Formula	System	Method	Remark	Reactant adsorption energy (negative if bound) [eV]
α-cristobalite SiO2(101) with 4.9 single silanols per nm²	reaction O-AlEt2* + NH2 → O-AlEt(CH2CH2)* + NH3 (hydrogen abstraction by a radical; following O-H* + AlEt3 → O-AlEt2* + C2H6; the grafted Al is bonded to one O and one OH of the surface), 1.63 nm² cell	rev-vdW-DF2//r²SCAN+rVV10	not checked against measurements; no other adsorption site was searched	-0.57
F-Si(100) surface (2×1, 1 F on each dimer atom)	etch step (*Si)CF3 + HF(g) → *SiF + CHF3(g) (HF breaking the last C-Si back bond; once the site has reacted with 2 F2; C in place of the reacting Si atom), 1.18 nm² slab model	r²SCAN+rVV10	not checked against measurements	-0.39